DFT results

Crystal  Space group  System  Theory  Remark  Result
zincite (zinc oxide)  -  Bi$_{Zn}$ defect, charge state +1  r2SCAN  such values missed their lab check, which had only other elements  average change in zinc 2p binding energy from its perfect-crystal value for 10 atoms 3.3 Å from the defect center (initial-state approximation) 0.56 eV
InGaZnO4  P2/m  interstitial H, Ga and Zn ordered in rows, charge +1  r2SCAN  such values missed their lab check, which had only other elements  average change in zinc 2p binding energy from its perfect-crystal value for 2 atoms 2.2 Å from the defect center (initial-state approximation) 0.65 eV; Ga 2p E$_{B}$(defective) − E$_{B}$(pristine) in the initial-state picture for an atom 2.3 Å from the defect centre 0.60 eV; In 3d E$_{B}$(defective) − E$_{B}$(pristine) in the initial-state picture for an atom 2.3 Å from the defect centre 0.47 eV; Ga 2p E$_{B}$(defective) − E$_{B}$(pristine) in the initial-state picture for an atom 3.6 Å from the defect centre 0.61 eV